First-principles data

We ran r2SCAN on Al2 Ga4 Sr1 (Immm) and found that its avg. Im ε$_{inter}$ for λ from 800 to 2500 nm is 21.
We ran r2SCAN+U on CrCmO$_3$ (Pnma) and found that its M$_{tot}$ is 0.00 μB per formula unit.
When YRh2Si4 (Pnma) is calculated with r2SCAN, the imaginary part of the dielectric constant due to interband transitions at 0.5 eV is 34, the imaginary part of the dielectric constant due to interband transitions at 0.75 eV is 26, the imaginary part of the dielectric constant due to interband transitions at 1 eV is 19, the imaginary part of the dielectric constant due to interband transitions at 1.25 eV is 16, the imaginary part of the dielectric constant due to interband transitions at 1.5 eV is 16 and the imaginary part of the dielectric constant due to interband transitions at 2 eV is 17.
We ran r2SCAN on Ca1 Ni2 Si1 (Pmmn) and found that its Ni NQCC (absolute value) is 20.9 MHz, its highest nuclear quadrupole resonance frequency of nickel is 10.7 MHz, its principal component of the electric field gradient at the silicon site is 4.54 ×10²¹ V/m² and its Si quadrupolar asymmetry parameter η$_Q$ is 0.25.
When Ga1 O4 Os1 (I4$_1$md) is calculated with r2SCAN, the R(450 nm) is 18 %, the R(550 nm) is 33 %, the R(633 nm) is 40 % and the R(650 nm) is 40 %.
When Cl2 Cr1 I1 (C2/m) is calculated with r2SCAN+U+rVV10, the Neel temperature is 35 K, the molecular-field ordering temperature is 78 K, the Weiss temperature θ$_W$ is 76 K, the spin wave (SW) bandwidth W$_{SW}$ is 24 meV, the speed of the fastest magnons is 0.79 km s⁻¹ and the minimum spin-wave velocity is 0.17 km s⁻¹.
When RhIrPt6 (C2/m) is calculated with r2SCAN, the net magnetic moment μ is 0.32 μ_B/atom.
We ran r2SCAN on Cd1 O8 Pb1 Tl4 (R3m) and found that its N(E$_F$) with SOC is 0.05 per eV per atom.
When Al1 Ca2 La1 (P4mm) is calculated with r2SCAN, the ε′(633 nm) is -9.5 and the optical dielectric constant (imaginary part, 633 nm) is 12.
When WMo (Cmmm) is calculated with r2SCAN, the density of states at the Fermi level is 0.46 per eV per atom.
We ran r2SCAN on Co5 Fe1 Ga4 (P4/mmm) and found that its net magnetic moment μ is 0.50 μ_B/atom.
When Sr8AuGa2 (Cm) is calculated with r2SCAN, the atomic volume is 42.0 Å³/atom.
When C₁₀H₁₂CoNO₇P (P1̄) is calculated with r2SCAN+rVV10, the d$_{NN}$(Co–O) is 2.06 angstrom.
When As2 Ba1 La1 Pt2 (P-3m1) is calculated with r2SCAN, the number of 5d electrons per platinum atom in filled states is 9.1, the normalized first moment of the occupied Pt 5d projected density of states about E$_F$ is -3.05 eV, the number of 4s electrons per arsenic atom in filled states is 1.6, the normalized first moment of the occupied As 4s projected density of states about E$_F$ is -11.06 eV, the number of 4p electrons per arsenic atom in filled states is 4.0 and the normalized first moment of the occupied As 4p projected density of states about E$_F$ is -3.05 eV.
We ran r2SCAN on Au1 Pt1 Zn2 (Cmmm) and found that its ε′(633 nm) is -9.5 and its optical dielectric constant (imaginary part, 633 nm) is 11.
When Am1 Cu2 F8 Na1 (I422) is calculated with r2SCAN, the net magnetic moment μ is 0.33 μ_B/atom.
When Cs1 P2 S6 Sc1 Se1 (C2) is calculated with r2SCAN+rVV10, the d$_{NN}$(P–S) is 2.02 angstrom, the d$_{NN}$(P–Se) is 2.30 angstrom, the d$_{NN}$(Sc–S) is 2.57 angstrom and the d$_{NN}$(Cs–Se) is 3.59 angstrom.
When Fe2 S3 Ta1 (P2$_1$/m) is calculated with r2SCAN+rVV10 (remark: metallic, and in good metals electrons carry most of the heat), the bulk/shear modulus ratio is 1.71, the longitudinal acoustic velocity is 3.45 km s⁻¹, the shear-wave speed c$_s$ is 1.98 km s⁻¹, the mean sound velocity v$_m$ is 2.20 km s⁻¹, the Debye temperature (Θ$_D$) is 249 K and the amorphous limit of the lattice thermal conductivity is 0.60 W/(m K).
When S4 Sc6 Zn1 (Cmcm) is calculated with r2SCAN, the stiffness matrix element C$_{11}$ is 161 GPa, the stiffness matrix element C$_{12}$ is 73.9 GPa, the stiffness matrix element C$_{13}$ is 47.6 GPa, the stiffness matrix element C$_{22}$ is 143 GPa, the stiffness matrix element C$_{23}$ is 62.3 GPa and the stiffness matrix element C$_{33}$ is 171 GPa.
When SmB3O6 (C2/c) is calculated with r2SCAN, the electron DOS effective mass is 6.3 m0, the N$_c$ at 300 K is 4e+20 per cm³, the CB1–CB2 separation is 0.29 eV, the valence-band hole effective mass is 2.3 m0, the density of states effective mass of holes is 3.7 m0 and the valence-band effective DOS at 300 K is 1.8e+20 per cm³.
When V4MoSb4 (I4/m) is calculated with r2SCAN, the number of 3d electrons per vanadium atom in filled states is 4.0, the normalized first moment of the occupied V 3d projected density of states about E$_F$ is -1.62 eV, the number of 4d electrons per molybdenum atom in filled states is 5.4, the normalized first moment of the occupied Mo 4d projected density of states about E$_F$ is -2.40 eV, the number of 5s electrons per antimony atom in filled states is 1.7 and the normalized first moment of the occupied Sb 5s projected density of states about E$_F$ is -9.58 eV.
When Pd3 Sb4 U3 (I-43d) is calculated with HSE06, the calculated electronic band gap is 0.99 eV.
We ran r2SCAN+rVV10 on As1 La5 S5 (C2/m) and found that its R(450 nm) is 21 %, its R(550 nm) is 18 %, its R(633 nm) is 12 % and its R(650 nm) is 11 %.
We ran r2SCAN+rVV10 on Ag1 Ga4 Te7 (Pmn2$_1$) and found that its electron effective mass m$_e$* along the a direction is 0.24 m0, its electron mass parallel to the c-axis is 6.1 m0 and its conduction-band effective mass along b is 17 m0.
When F6 Ti1 Tl1 V1 (C2/c) is calculated with r2SCAN+U, the net magnetic moment μ is 0.00 μ_B/atom.
We ran r2SCAN+U on Co1 Mg6 O8 V1 (P4/mmm) and found that its rigidity modulus is 123 GPa, its E is 299 GPa, its transverse contraction ratio is 0.21, its D$_{calc}$ is 4.20 g/cm^3, its incompressibility K is 172 GPa and its elastic anisotropy (universal index) is 0.03.
We ran HSE06 on C$_2$H$_{16}$N$_2$Na$_4$O$_{16}$P$_4$Zn (P-1) and found that its calculated minimum direct band gap is 6.75 eV and its calculated E$_g$ (with SOC) is 6.65 eV.
We ran r2SCAN+U on VPO$_4$·2H$_2$O (P2$_1$/c) and found that its electron DOS effective mass is 4.4 m0, its N$_c$ at 300 K is 2.3e+20 per cm³, its energy separation to the next conduction band of the same spin is 0.00 eV, its separation between E$_c$↑ and E$_c$↓ is 1.30 eV, its valence-band hole effective mass is 4.8 m0 and its density of states effective mass of holes is 4.8 m0.
When La1 Sc1 Si4 (Pbam) is calculated with r2SCAN, the R(450 nm) is 54 %, the R(550 nm) is 61 %, the R(633 nm) is 62 % and the R(650 nm) is 62 %.
When Ag5 Au4 Sn1 (P-1) is calculated with r2SCAN, the atomic volume is 17.9 Å³/atom.
We ran r2SCAN on Sc4HfAg3 (P4/mmm) and found that its bare conduction-electron plasma energy E$_p$ is 3.77 eV, its minimum unscreened ħω_p over polarizations is 2.35 eV, its lowest-energy plasmon is 11.82 eV, its localized surface plasmon resonance quality factor −ε$_1$/ε$_2$ at 633 nm is 0.44, its solar energy absorption of an opaque layer is 41 % and its luminous transmittance T$_{lum}$ for a 10 nm thin film is 43 %.
We ran r2SCAN on Ca3 Mg1 O4 (Cmmm) and found that its conduction-band effective mass along b is 0.53 m0, its electron mass parallel to the c-axis is 0.73 m0 and its electron effective mass m$_e$* along the a direction is 0.80 m0.